Relaxed structures from a DFT study of Mg on Si's site at the C core of the Frank partial of vacancy type in SiC (P63mc)

They can include metastable forms and reference structures, such as a clean host or a free molecule. Learned potentials proposed many of the starting structures, and made any amorphous part.

The defect in the dipole's cell (C360MgSi359, charge -2), relaxed in r2SCAN:
720
Lattice="15.9459 -19.0004 0.0069 16.0182 19.0004 0.1043 0 0 12.3107" pbc="T T T"
C 15.896 -14.163 0.02
Si 17.693 -13.538 0.044
Si 15.936 -10.964 0.035
C 15.942 -9.072 0.039
Si 3.54 0.327 0.019
C 3.554 2.267 0.039
C 17.709 -11.62 0.052
Si 21.259 -10.866 0.074
C 21.257 -8.981 0.069
Si 19.477 -8.423 0.061
Si 24.801 -8.041 0.073
C 19.492 -6.538 0.069
Si 15.995 -5.931 0.053
Si 21.244 -5.86 0.076
C 16.057 -4.062 0.074
C 21.265 -3.995 0.09
Si 12.595 -3.369 0.056
Si 17.812 -3.436 0.09
C 17.892 -1.563 0.122
C 12.747 -1.538 0.1
Si 11.038 -0.923 0.097
Si 16.149 -0.939 0.112
Si 21.367 -0.91 0.14
C 11.041 0.879 0.129
C 16.122 0.927 0.138
Si 14.376 1.537 0.123
C 8.954 2.828 0.105
Si 5.363 2.954 0.074
C 14.281 3.4 0.112
C 19.485 3.423 0.136
Si 10.711 3.718 0.105
Si 21.239 3.994 0.139
Si 16.02 4.052 0.119
C 5.352 4.915 0.073
C 10.673 5.585 0.096
Si 7.101 5.748 0.084
C 16.001 5.926 0.106
C 21.266 5.851 0.107
Si 12.445 6.361 0.099
Si 17.763 6.574 0.108
C 7.12 7.66 0.077
C 12.463 8.243 0.089
C 17.765 8.466 0.094
Si 10.656 8.673 0.083
Si 15.989 9.079 0.091
C 10.663 10.557 0.072
Si 9.226 0.969 0.165
Si 19.539 1.554 0.194
C 21.274 0.918 0.287
Si 8.017 -5.283 1.448
C 8.069 -3.426 1.368
C 25.252 0.463 1.358
C 16.755 -16.739 1.547
C 13.221 -14.039 1.534
C 9.726 -11.112 1.528
C 7.946 -8.414 1.51
Si 11.524 -8.167 1.538
C 11.554 -6.296 1.541
C 6.186 -5.679 1.498
Si 9.872 -3.087 1.536
C 2.635 -2.882 1.499
Si 4.488 -2.279 1.486
Si 24.234 -1.103 1.544
Si 0.756 0.332 1.516
Si 27.175 0.53 1.507
C 18.596 -14.175 1.586
Si 15.018 -13.483 1.556
Si 20.38 -13.477 1.606
C 15.038 -11.568 1.569
C 20.389 -11.555 1.608
Si 18.598 -10.977 1.593
Si 13.283 -10.828 1.552
C 18.601 -9.082 1.595
C 13.277 -8.943 1.557
C 23.927 -8.745 1.612
Si 16.833 -8.451 1.583
Si 22.123 -8.296 1.609
C 16.86 -6.565 1.592
C 22.125 -6.43 1.614
Si 18.621 -5.931 1.608
Si 13.362 -5.848 1.571
Si 23.872 -5.708 1.607
C 18.666 -4.06 1.625
C 13.445 -4.002 1.597
C 23.85 -3.888 1.602
Si 15.213 -3.426 1.617
Si 20.41 -3.4 1.634
Si 25.502 -2.978 1.602
C 29.101 -2.935 1.592
C 15.309 -1.56 1.648
Si 13.578 -0.934 1.644
C 4.427 -0.32 1.584
C 30.865 -0.302 1.596
C 6.292 2.378 1.638
C 27.351 2.519 1.591
Si 2.635 2.9 1.57
Si 29.172 3.027 1.618
Si 8.012 3.295 1.645
C 11.66 3.296 1.647
Si 23.866 3.8 1.584
Si 13.394 3.974 1.649
C 8.015 5.211 1.629
C 23.922 5.642 1.598
C 13.359 5.828 1.64
C 18.633 5.933 1.649
Si 25.744 5.998 1.618
Si 9.763 6.083 1.633
Si 15.115 6.531 1.643
Si 20.408 6.514 1.643
C 9.792 7.972 1.624
Si 7.979 8.375 1.614
C 15.119 8.418 1.632
C 20.414 8.393 1.628
Si 23.987 8.713 1.618
Si 13.325 8.934 1.626
Si 18.656 9.088 1.629
C 13.319 10.836 1.614
C 18.646 10.985 1.62
Si 11.512 11.294 1.609
Si 22.208 11.418 1.614
Si 16.865 11.641 1.616
C 11.497 13.21 1.6
C 16.848 13.563 1.606
Si 13.219 14.086 1.598
Si 18.657 14.192 1.605
Si 14.963 16.756 1.596
C 20.504 -1.541 1.67
C 10.055 -1.248 1.65
Si 18.745 -0.935 1.666
C 8.837 -0.218 1.697
C 13.563 0.912 1.665
C 18.698 0.929 1.717
Si 11.81 1.475 1.67
Si 16.959 1.561 1.679
C 16.889 3.438 1.66
C 22.081 3.361 1.684
Si 18.633 4.058 1.67
C 7.5 -0.774 1.886
Si 22.162 1.518 1.867
Si 6.128 0.444 2.066
Si 7.264 -2.578 2.795
Si 24.469 1.276 2.841
Si 8.856 -7.873 3.046
C 8.864 -5.994 3.017
Si 5.347 -4.927 3.036
C 5.387 -2.963 3.011
C 14.02 -16.689 3.053
Si 15.852 -16.089 3.081
C 15.897 -14.163 3.097
Si 17.694 -13.537 3.12
Si 12.371 -13.301 3.072
C 17.71 -11.62 3.127
C 12.38 -11.392 3.087
Si 15.937 -10.964 3.112
Si 21.257 -10.865 3.148
Si 10.633 -10.58 3.07
C 15.943 -9.072 3.117
C 21.256 -8.98 3.145
C 10.61 -8.701 3.072
Si 14.186 -8.373 3.101
Si 19.476 -8.423 3.138
C 14.222 -6.501 3.109
C 19.491 -6.537 3.147
C 24.803 -6.169 3.146
Si 15.999 -5.932 3.131
Si 10.687 -5.603 3.074
Si 26.524 -5.271 3.145
C 10.76 -3.746 3.092
Si 12.587 -3.364 3.131
Si 22.999 -3.314 3.139
C 26.492 -3.342 3.139
Si 28.153 -2.336 3.124
C 23.162 -1.418 3.113
C 1.657 -0.311 3.064
C 28.043 -0.271 3.072
Si 3.475 0.32 3.109
Si 29.941 0.357 3.126
C 3.546 2.271 3.118
C 24.685 3.092 3.105
Si 26.531 3.323 3.136
C 5.345 4.939 3.147
Si 23.065 6.327 3.148
C 10.663 10.558 3.149
C 14.149 13.493 3.139
C 19.547 13.525 3.147
Si 15.936 14.193 3.143
C 15.896 16.121 3.136
Si 17.729 16.759 3.145
Si 24.801 -8.041 3.151
Si 21.244 -5.859 3.154
C 16.065 -4.063 3.151
C 21.264 -3.994 3.167
Si 17.817 -3.436 3.167
C 17.897 -1.564 3.198
C 12.743 -1.535 3.184
Si 11.033 -0.916 3.194
Si 16.157 -0.939 3.189
Si 21.366 -0.911 3.218
C 11.027 0.883 3.217
C 16.136 0.928 3.211
Si 14.397 1.54 3.195
C 8.953 2.822 3.189
Si 5.349 3.007 3.166
C 14.288 3.402 3.188
C 19.483 3.423 3.214
Si 10.713 3.716 3.186
Si 21.238 3.993 3.217
Si 16.024 4.054 3.195
C 26.591 5.241 3.157
C 10.673 5.585 3.174
Si 7.101 5.758 3.161
C 16.003 5.928 3.184
C 21.265 5.85 3.185
Si 12.446 6.361 3.177
Si 17.764 6.576 3.185
C 7.12 7.665 3.153
C 12.463 8.243 3.167
C 23.069 8.193 3.155
C 17.766 8.468 3.171
Si 10.656 8.674 3.161
Si 21.32 8.963 3.165
Si 15.99 9.081 3.168
C 21.309 10.849 3.158
C 15.976 10.984 3.156
Si 14.178 11.551 3.151
Si 19.55 11.603 3.156
Si 9.195 0.945 3.287
Si 19.536 1.553 3.271
C 21.272 0.917 3.364
C 8.035 -3.341 4.426
C 25.253 0.463 4.436
Si 8.006 -5.233 4.531
Si 6.146 0.431 4.52
C 16.751 -16.738 4.624
C 13.221 -14.039 4.612
Si 15.018 -13.483 4.633
C 15.038 -11.567 4.646
C 9.725 -11.11 4.606
Si 13.282 -10.827 4.63
C 13.277 -8.942 4.634
C 7.946 -8.407 4.582
Si 11.524 -8.164 4.614
C 11.554 -6.293 4.612
Si 13.363 -5.847 4.645
C 6.186 -5.666 4.579
Si 9.854 -3.053 4.625
C 2.633 -2.884 4.573
Si 4.483 -2.277 4.588
Si 24.233 -1.103 4.621
Si 0.75 0.333 4.602
Si 27.175 0.53 4.584
C 18.593 -14.169 4.662
Si 20.375 -13.464 4.688
C 20.388 -11.547 4.684
Si 18.597 -10.974 4.67
C 18.6 -9.079 4.673
C 23.926 -8.743 4.689
Si 16.833 -8.45 4.661
Si 22.122 -8.296 4.687
C 16.859 -6.564 4.671
C 22.125 -6.429 4.692
Si 18.62 -5.931 4.686
Si 23.871 -5.708 4.685
C 18.666 -4.06 4.704
C 13.45 -4.002 4.663
C 23.849 -3.888 4.68
Si 15.216 -3.426 4.689
Si 20.41 -3.4 4.713
Si 25.501 -2.978 4.679
C 29.102 -2.935 4.667
C 15.319 -1.561 4.722
C 20.504 -1.541 4.749
C 10.033 -1.215 4.748
Si 13.592 -0.932 4.719
Si 18.745 -0.935 4.745
C 4.378 -0.322 4.654
C 30.861 -0.302 4.675
C 13.594 0.915 4.727
Si 11.852 1.485 4.731
C 6.276 2.421 4.724
C 27.351 2.519 4.669
Si 2.629 2.905 4.65
Si 29.172 3.027 4.695
Si 8.009 3.313 4.722
C 11.671 3.304 4.721
C 16.888 3.438 4.739
Si 23.866 3.8 4.662
Si 13.401 3.979 4.725
Si 18.633 4.058 4.748
C 8.012 5.225 4.704
C 23.923 5.642 4.677
C 13.364 5.832 4.717
C 18.633 5.933 4.727
Si 25.744 5.999 4.696
Si 9.764 6.088 4.71
Si 15.118 6.533 4.72
Si 20.408 6.515 4.721
C 9.792 7.976 4.701
Si 7.978 8.378 4.692
C 15.12 8.42 4.708
C 20.414 8.395 4.707
Si 23.987 8.717 4.694
Si 13.326 8.936 4.704
Si 18.656 9.089 4.708
C 13.319 10.837 4.691
C 18.647 10.987 4.697
Si 11.512 11.294 4.686
Si 22.211 11.427 4.695
Si 16.865 11.642 4.694
C 11.497 13.21 4.677
C 16.848 13.563 4.683
Si 13.22 14.086 4.675
Si 18.656 14.193 4.688
Si 14.964 16.756 4.671
C 18.697 0.929 4.798
Si 16.958 1.561 4.76
C 22.081 3.36 4.761
C 8.826 -0.123 4.895
Si 22.161 1.517 4.944
C 7.446 -0.611 5.539
Si 24.47 1.275 5.919
Si 7.252 -2.515 5.985
C 14.019 -16.689 6.131
Si 10.634 -10.578 6.147
C 10.611 -8.7 6.147
Si 8.858 -7.864 6.115
C 8.868 -5.995 6.079
Si 10.687 -5.594 6.142
Si 5.345 -4.91 6.126
C 10.789 -3.742 6.146
C 5.374 -2.964 6.107
C 1.666 -0.305 6.141
C 28.042 -0.272 6.15
Si 15.85 -16.088 6.16
C 15.896 -14.162 6.175
Si 17.693 -13.535 6.198
Si 12.372 -13.3 6.15
C 17.71 -11.618 6.205
C 12.381 -11.392 6.164
Si 15.936 -10.963 6.189
Si 21.256 -10.862 6.227
C 15.942 -9.071 6.194
C 21.255 -8.978 6.224
Si 14.184 -8.371 6.179
Si 19.475 -8.421 6.216
Si 24.801 -8.04 6.228
C 14.218 -6.499 6.187
C 19.491 -6.537 6.225
C 24.803 -6.169 6.224
Si 15.996 -5.93 6.209
Si 21.244 -5.859 6.232
Si 26.525 -5.271 6.222
C 16.059 -4.062 6.23
C 21.264 -3.994 6.246
Si 12.598 -3.362 6.197
Si 17.814 -3.436 6.246
Si 22.999 -3.314 6.217
C 26.493 -3.342 6.217
Si 28.155 -2.336 6.201
C 23.162 -1.418 6.191
Si 3.507 0.334 6.188
Si 29.938 0.356 6.204
C 3.54 2.28 6.191
Si 5.34 3.007 6.24
C 24.685 3.091 6.182
Si 26.532 3.323 6.213
C 5.339 4.95 6.223
C 26.591 5.241 6.234
Si 7.096 5.764 6.239
Si 23.065 6.33 6.225
C 7.119 7.67 6.231
C 12.464 8.246 6.245
C 23.07 8.198 6.232
C 17.765 8.467 6.248
Si 10.656 8.676 6.239
Si 21.321 8.968 6.242
Si 15.99 9.081 6.246
C 10.663 10.559 6.227
C 21.31 10.854 6.235
C 15.975 10.983 6.234
Si 14.177 11.551 6.228
Si 19.55 11.608 6.236
C 14.147 13.492 6.216
C 19.544 13.527 6.226
Si 15.934 14.194 6.22
C 15.889 16.122 6.208
Si 17.72 16.764 6.222
C 17.896 -1.563 6.278
C 12.763 -1.534 6.253
Si 11.058 -0.903 6.262
Si 16.155 -0.94 6.269
Si 21.366 -0.911 6.296
C 11.13 0.9 6.276
C 16.131 0.927 6.295
Si 9.339 1.055 6.307
Si 14.389 1.539 6.281
C 8.974 2.873 6.262
C 14.285 3.402 6.269
C 19.484 3.423 6.292
Si 10.726 3.734 6.263
Si 21.239 3.994 6.295
Si 16.023 4.053 6.275
C 10.68 5.596 6.252
C 16.003 5.927 6.262
C 21.266 5.851 6.262
Si 12.449 6.366 6.254
Si 17.764 6.575 6.263
C 21.272 0.918 6.442
Si 19.536 1.553 6.35
C 7.452 -0.442 7.204
C 8.116 -3.407 7.401
C 25.253 0.463 7.514
Si 8.008 -5.21 7.596
C 2.606 -2.876 7.641
C 16.75 -16.738 7.702
C 18.593 -14.168 7.741
C 13.221 -14.039 7.69
Si 15.019 -13.483 7.712
C 15.038 -11.567 7.724
C 9.725 -11.108 7.683
Si 18.596 -10.973 7.749
Si 13.282 -10.826 7.707
C 13.275 -8.941 7.712
C 7.949 -8.399 7.657
Si 16.832 -8.449 7.739
Si 11.521 -8.161 7.69
C 16.858 -6.564 7.748
C 11.548 -6.29 7.688
Si 13.357 -5.845 7.723
C 6.184 -5.658 7.659
C 13.439 -4 7.745
Si 9.849 -3.063 7.666
C 29.102 -2.936 7.745
Si 4.474 -2.277 7.681
Si 24.234 -1.103 7.699
C 4.399 -0.293 7.72
C 8.839 -0.081 7.742
Si 0.747 0.332 7.673
Si 27.175 0.53 7.663
C 27.351 2.519 7.747
Si 2.628 2.906 7.725
Si 23.866 3.801 7.74
Si 14.964 16.755 7.748
Si 20.375 -13.46 7.764
C 20.387 -11.544 7.765
C 18.599 -9.079 7.751
C 23.926 -8.742 7.768
Si 22.121 -8.296 7.765
C 22.125 -6.429 7.77
Si 18.619 -5.931 7.764
Si 23.872 -5.708 7.763
C 18.664 -4.06 7.782
C 23.85 -3.888 7.758
Si 15.209 -3.426 7.77
Si 20.409 -3.4 7.791
Si 25.502 -2.977 7.757
C 15.314 -1.56 7.805
C 20.504 -1.541 7.827
C 10.039 -1.22 7.784
Si 13.584 -0.933 7.801
Si 18.745 -0.935 7.824
C 30.859 -0.303 7.751
C 13.583 0.914 7.829
Si 11.837 1.481 7.833
Si 16.958 1.561 7.84
C 6.251 2.469 7.784
Si 29.172 3.027 7.774
Si 7.999 3.321 7.794
C 11.668 3.303 7.808
C 16.888 3.438 7.817
C 22.081 3.361 7.839
Si 13.398 3.977 7.807
Si 18.633 4.059 7.826
C 8.011 5.232 7.782
C 23.923 5.643 7.753
C 13.363 5.831 7.796
C 18.633 5.933 7.805
Si 25.744 6.001 7.773
Si 9.763 6.09 7.788
Si 15.117 6.533 7.798
Si 20.408 6.515 7.798
C 9.792 7.977 7.779
Si 7.978 8.379 7.771
C 15.119 8.419 7.786
C 20.413 8.394 7.782
Si 23.988 8.724 7.77
Si 13.326 8.936 7.782
Si 18.655 9.088 7.784
C 13.319 10.836 7.769
C 18.644 10.982 7.773
Si 11.512 11.294 7.764
Si 22.211 11.441 7.774
Si 16.865 11.642 7.771
C 11.496 13.21 7.755
C 16.843 13.562 7.76
Si 13.219 14.085 7.752
Si 18.653 14.198 7.768
C 18.697 0.929 7.876
Si 6.147 0.498 8.042
Si 22.161 1.518 8.022
Si 24.47 1.276 8.997
Mg 7.272 -2.327 9.051
C 14.02 -16.69 9.21
Si 15.852 -16.09 9.239
Si 12.371 -13.3 9.228
C 12.38 -11.392 9.242
Si 10.633 -10.577 9.224
C 10.61 -8.698 9.224
Si 8.855 -7.86 9.194
C 8.862 -5.987 9.164
Si 10.679 -5.596 9.221
Si 5.334 -4.876 9.197
C 10.759 -3.744 9.232
C 5.221 -2.994 9.193
C 1.651 -0.31 9.217
C 28.044 -0.272 9.229
Si 3.47 0.326 9.246
C 15.897 -14.163 9.254
Si 17.695 -13.537 9.278
C 17.71 -11.619 9.285
Si 15.937 -10.963 9.268
Si 21.256 -10.864 9.308
C 15.942 -9.071 9.272
C 21.255 -8.979 9.302
Si 14.184 -8.372 9.256
Si 19.475 -8.422 9.294
Si 24.801 -8.04 9.307
C 14.217 -6.499 9.263
C 19.491 -6.537 9.302
C 24.804 -6.169 9.302
Si 15.994 -5.931 9.286
Si 21.244 -5.859 9.31
Si 26.525 -5.271 9.3
C 16.058 -4.063 9.307
C 21.264 -3.994 9.323
Si 12.576 -3.362 9.28
Si 17.813 -3.436 9.324
Si 22.999 -3.314 9.295
C 26.494 -3.343 9.295
Si 28.156 -2.336 9.279
C 12.734 -1.533 9.331
C 23.162 -1.418 9.268
Si 11.016 -0.92 9.33
Si 16.154 -0.939 9.347
Si 29.941 0.356 9.283
Si 9.172 0.949 9.336
C 3.538 2.281 9.271
C 8.947 2.831 9.33
Si 5.335 3.036 9.31
C 24.685 3.092 9.26
Si 26.532 3.323 9.291
C 14.286 3.401 9.348
Si 10.706 3.717 9.338
C 5.338 4.96 9.31
C 26.591 5.241 9.312
C 10.672 5.586 9.328
Si 7.099 5.764 9.319
C 16.003 5.927 9.34
C 21.266 5.851 9.339
Si 23.066 6.33 9.301
Si 12.444 6.361 9.332
Si 17.764 6.575 9.341
C 7.119 7.669 9.311
C 12.463 8.243 9.322
C 23.07 8.197 9.307
C 17.765 8.467 9.326
Si 10.656 8.675 9.317
Si 21.32 8.967 9.317
Si 15.99 9.08 9.323
C 10.663 10.558 9.305
C 21.307 10.849 9.309
C 15.975 10.982 9.312
Si 14.177 11.55 9.306
Si 19.545 11.606 9.311
C 14.146 13.491 9.294
C 19.533 13.51 9.303
Si 15.932 14.191 9.298
C 15.887 16.119 9.291
Si 17.718 16.755 9.3
C 17.895 -1.564 9.356
Si 21.366 -0.911 9.374
C 11.009 0.881 9.358
C 16.132 0.927 9.376
Si 14.392 1.539 9.363
Si 19.536 1.554 9.428
C 19.484 3.423 9.37
Si 21.239 3.994 9.372
Si 16.023 4.054 9.353
C 21.272 0.918 9.52
Si 6.146 0.39 10.519
C 25.253 0.463 10.591
C 7.949 -8.406 10.737
C 6.182 -5.677 10.73
Si 8.018 -5.27 10.71
C 8.124 -3.481 10.745
C 2.593 -2.887 10.749
Si 4.447 -2.3 10.708
Si 27.176 0.53 10.74
C 16.753 -16.74 10.783
C 18.594 -14.172 10.823
C 13.221 -14.039 10.767
Si 15.018 -13.483 10.789
C 15.038 -11.568 10.802
C 20.388 -11.55 10.848
C 9.726 -11.11 10.76
Si 18.597 -10.975 10.828
Si 13.282 -10.827 10.785
C 18.6 -9.08 10.829
C 13.276 -8.942 10.789
C 23.927 -8.744 10.846
Si 16.832 -8.45 10.816
Si 22.122 -8.296 10.843
Si 11.522 -8.164 10.767
C 16.858 -6.564 10.826
C 22.125 -6.43 10.847
C 11.549 -6.293 10.766
Si 18.619 -5.931 10.841
Si 13.357 -5.847 10.8
Si 23.872 -5.709 10.841
C 13.437 -4.001 10.821
C 23.85 -3.889 10.836
Si 15.207 -3.426 10.845
Si 9.859 -3.101 10.79
Si 25.503 -2.977 10.835
C 29.102 -2.936 10.825
Si 24.234 -1.103 10.777
C 4.385 -0.327 10.778
C 30.865 -0.303 10.834
Si 0.758 0.331 10.759
C 6.277 2.393 10.843
C 27.351 2.519 10.824
Si 2.633 2.902 10.807
Si 23.866 3.801 10.817
C 23.923 5.643 10.831
Si 7.979 8.377 10.85
Si 23.988 8.72 10.847
C 13.319 10.835 10.847
Si 11.512 11.294 10.842
Si 22.206 11.429 10.845
Si 16.863 11.64 10.849
C 11.497 13.209 10.833
C 16.84 13.558 10.841
Si 13.22 14.085 10.831
Si 18.648 14.19 10.837
Si 14.965 16.755 10.829
Si 20.377 -13.468 10.853
C 18.664 -4.06 10.86
Si 20.409 -3.401 10.868
C 15.307 -1.56 10.878
C 20.503 -1.541 10.905
C 10.032 -1.253 10.885
Si 13.576 -0.935 10.871
Si 18.744 -0.935 10.901
C 13.559 0.912 10.891
Si 11.804 1.473 10.89
Si 16.958 1.561 10.918
Si 29.172 3.027 10.851
Si 8.002 3.293 10.864
C 11.658 3.296 10.879
C 16.889 3.437 10.895
C 22.081 3.361 10.916
Si 13.392 3.973 10.882
Si 18.633 4.059 10.904
C 8.014 5.213 10.859
C 13.359 5.828 10.873
C 18.633 5.933 10.883
Si 25.744 6 10.85
Si 9.762 6.084 10.865
Si 15.115 6.531 10.875
Si 20.408 6.514 10.876
C 9.792 7.973 10.857
C 15.119 8.418 10.864
C 20.414 8.393 10.86
Si 13.325 8.934 10.859
Si 18.655 9.087 10.863
C 18.644 10.981 10.853
C 8.791 -0.231 10.959
C 18.697 0.929 10.955
Si 22.163 1.518 11.099
C 7.437 -0.778 11.2
Si 7.254 -2.538 12.053
Si 24.47 1.276 12.073
C 5.373 -2.972 12.244
C 14.02 -16.689 12.287
Si 15.852 -16.089 12.316
Si 12.372 -13.301 12.305
C 12.382 -11.394 12.32
Si 10.636 -10.583 12.302
C 10.616 -8.708 12.305
Si 14.184 -8.372 12.334
Si 8.862 -7.889 12.28
C 14.217 -6.499 12.342
C 8.878 -6.034 12.259
Si 10.69 -5.613 12.306
Si 5.346 -4.924 12.26
C 10.791 -3.761 12.332
C 23.163 -1.418 12.346
C 1.686 -0.309 12.302
C 28.043 -0.272 12.306
C 24.685 3.091 12.337
C 24.804 -6.169 12.379
Si 26.525 -5.271 12.378
Si 22.999 -3.314 12.372
C 26.493 -3.342 12.373
Si 28.155 -2.336 12.357
Si 29.94 0.356 12.36
Si 26.532 3.323 12.368
C 26.591 5.241 12.389
Si 23.066 6.329 12.379
C 23.071 8.196 12.386
Si 21.32 8.963 12.395
C 21.307 10.846 12.388
C 15.975 10.982 12.39
Si 14.177 11.55 12.384
Si 19.549 11.603 12.388
C 14.147 13.492 12.373
C 19.543 13.522 12.38
Si 15.933 14.193 12.376
C 15.887 16.122 12.375
Si 17.718 16.76 12.382
